Computed values

1. aqueous conversion of [VO(C6H5O2)(OH)(H2O)2]⁺ (distorted octahedral, singlet, ligand bound by 1 phenolic O and 1 phenolic OH, protonated at coordinated phenolic O) to [VO(C6H5O2)(OH)(H2O)3]⁺ (octahedral, singlet, ligand bound by 1 phenolic O, protonated at phenolic O), balanced by liquid water; ligand, in any protonation state: catecholate: LC-ωPBE-D3(BJ)/SMD//B3LYP-D4 with no outer waters (remark: not checked against measurements) standard Gibbs energy difference (products − reactants) at 25 °C 15.6 kJ/mol
2. aqueous conversion of [Ga(C3H6NO3)(H2O)4]²⁺ (octahedral, singlet, ligand bound by 1 amine N and 1 carboxyl O, protonated at alcohol O) to [Ga(C3H7NO3)(OH)(H2O)4]²⁺ (octahedral, singlet, ligand bound by 1 carboxyl O, protonated at alcohol O and amine N), balanced by liquid water; ligand, in any protonation state: L-serinate: r2SCAN-D4/SMD//B3LYP-D4 with no outer waters (remark: not checked against measurements) standard Gibbs energy difference (products − reactants) at 25 °C 6.2 kJ/mol
3. the aqueous conversion of [Ba(C2H3O2)(H2O)7]⁺ (distorted dodecahedral, singlet, ligand bound by 1 carboxyl O) to [Ba(C2H3O2)(H2O)8]⁺ (capped square antiprismatic, singlet, ligand bound by 1 carboxyl O), balanced by liquid water; ligand, in any protonation state: acetate: PBE0-D3(BJ)/SMD//B3LYP-D4 with no outer waters (remark: not checked against measurements) standard Gibbs energy difference (products − reactants) at 25 °C 11.3 kJ/mol
4. aqueous conversion of [SnF2(H2O)4]²⁺ (octahedral, singlet) to [SnF2(H2O)5]²⁺ (pentagonal bipyramidal, singlet), water in the balanced reaction taken as liquid: ωB97M-V/SMD//B3LYP-D4 with no outer waters (remark: not checked against measurements) standard Gibbs energy difference (products − reactants) at 25 °C 10.5 kJ/mol
5. aqueous conversion of [BaCl(H2O)7]⁺ (distorted dodecahedral, singlet) to [BaCl(H2O)6]⁺ (pentagonal bipyramidal, singlet), water in the balanced reaction taken as liquid: ωB97M-V/SMD//B3LYP-D4 with no outer waters (remark: not checked against measurements) standard Gibbs energy difference (products − reactants) at 25 °C 0.0 kJ/mol
6. aqueous conversion of [Sn(C2H6O7P2)(H2O)3] (roughly square pyramidal, singlet, ligand bound by 2 phosphoryl O, protonated at alcohol O and phosphoryl O ×2) to [Sn(C2H6O7P2)(H2O)2] (seesaw, singlet, ligand bound by 2 phosphoryl O, protonated at alcohol O and phosphoryl O ×2), balanced by liquid water; ligand, in any protonation state: 1-hydroxyethane-1,1-diphosphonate: ωB97M-V/SMD//B3LYP-D4 with no outer waters (remark: not checked against measurements) standard Gibbs energy difference (products − reactants) at 25 °C -7.2 kJ/mol
7. aqueous conversion of [Cu(C7H6N2)(H2O)2]⁺ (distorted T-shaped, singlet, ligand bound by 1 ring N, protonated at ring N) to [Cu(C7H6N2)(H2O)]⁺ (linear, singlet, ligand bound by 1 ring N, protonated at ring N), balanced by liquid water; ligand, in any protonation state: benzimidazole: LC-ωPBE-D3(BJ)/SMD//B3LYP-D4 with no outer waters (remark: not checked against measurements) standard Gibbs energy difference (products − reactants) at 25 °C -4.7 kJ/mol
8. aqueous conversion of [Ca(C6H4O2)(H2O)6] (capped octahedral, singlet, ligand bound by 1 phenolic O) to [Ca(C6H4O2)(H2O)5] (capped trigonal prismatic, singlet, ligand bound by 2 phenolic O), balanced by liquid water; ligand, in any protonation state: catecholate: PBE0-D3(BJ)/SMD//B3LYP-D4 with no outer waters (remark: not checked against measurements) standard Gibbs energy difference (products − reactants) at 25 °C 6.5 kJ/mol
9. the aqueous conversion of [Ni(C4H3O6)(H2O)3]⁻ (octahedral, triplet, ligand bound by 1 alcohol O and 2 carboxyl O, protonated at alcohol O) to [Ni(C4H4O6)(OH)(H2O)2]⁻ (octahedral, triplet, ligand bound by 1 alcohol OH and 2 carboxyl O, protonated at alcohol O and coordinated alcohol O), balanced by liquid water; ligand, in any protonation state: L-tartrate: ωB97M-V/SMD//B3LYP-D4 with no outer waters (remark: not checked against measurements) standard Gibbs energy difference (products − reactants) at 25 °C 7.6 kJ/mol
10. the aqueous conversion of [TiOCl2(OH)(H2O)2]⁻ (distorted octahedral, singlet) to [TiOCl2(OH)(H2O)]⁻ (square pyramidal, singlet), balanced by liquid water: LC-ωPBE-D3(BJ)/SMD//B3LYP-D4 with no outer waters (remark: not checked against measurements) standard Gibbs energy difference (products − reactants) at 25 °C -6.1 kJ/mol
11. aqueous conversion of [RuF(OH)2(H2O)3]⁺ (octahedral, triplet) to [RuOF(H2O)4]⁺ (octahedral, triplet), water in the balanced reaction taken as liquid: PBE0-D3(BJ)/SMD//B3LYP-D4 with no outer waters (remark: not checked against measurements) standard Gibbs energy difference (products − reactants) at 25 °C 3.3 kJ/mol
12. aqueous conversion of [Cd(C5H7O2)(H2O)5]⁺ (pentagonal bipyramidal, singlet, ligand bound by 2 carbonyl O) to [Cd(C5H7O2)(H2O)4]⁺ (octahedral, singlet, ligand bound by 2 carbonyl O), balanced by liquid water; ligand, in any protonation state: acetylacetonate: r2SCAN-D4/SMD//B3LYP-D4 with no outer waters (remark: not checked against measurements) standard Gibbs energy difference (products − reactants) at 25 °C -16.7 kJ/mol
13. aqueous conversion of [In(C6H4O2)2(H2O)2]⁻ (octahedral, singlet, ligand bound by 4 phenolic O) to [In(C6H4O2)(C6H5O2)(OH)(H2O)2]⁻ (octahedral, singlet, ligand bound by 3 phenolic O, protonated at phenolic O), balanced by liquid water; ligand, in any protonation state: catecholate: ωB97M-V/SMD//B3LYP-D4 with 12 explicit outer waters and a learned potential's vibrations (remark: not checked against measurements; unsure by about 10 kJ/mol) standard Gibbs energy difference (products − reactants) at 25 °C 25.0 kJ/mol
14. the aqueous conversion of [In(H3SiO4)(OH)(H2O)4]⁺ (octahedral, singlet, ligand bound by 1 O, protonated at O ×3) to [In(H3SiO4)(OH)(H2O)3]⁺ (square pyramidal, singlet, ligand bound by 1 O, protonated at O ×3), balanced by liquid water; ligand, in any protonation state: silicate: ωB97M-V/SMD//B3LYP-D4 with no outer waters (remark: not checked against measurements) standard Gibbs energy difference (products − reactants) at 25 °C 19.5 kJ/mol
15. aqueous conversion of [CrO(O2)2(OH)]⁻ (roughly pentagonal pyramidal, singlet, ligand bound by 4 O) to [CrO2(HO2)(O2)]⁻ (trigonal bipyramidal, singlet, ligand bound by 3 O, protonated at O), balanced by liquid water; ligand, in any protonation state: peroxide: PBE0-D3(BJ)/SMD//B3LYP-D4 with no outer waters (remark: not checked against measurements) standard Gibbs energy difference (products − reactants) at 25 °C -0.7 kJ/mol
16. aqueous conversion of [Bi(HO2)2(H2O)4]⁺ (octahedral, singlet, ligand bound by 2 O, protonated at O ×2) to [Bi(HO2)2(H2O)5]⁺ (pentagonal bipyramidal, singlet, ligand bound by 2 O, protonated at O ×2), balanced by liquid water; ligand, in any protonation state: peroxide: ωB97M-V/SMD//B3LYP-D4 with 12 explicit outer waters and a learned potential's vibrations (remark: not checked against measurements; unsure by about 10 kJ/mol) standard Gibbs energy difference (products − reactants) at 25 °C 3.0 kJ/mol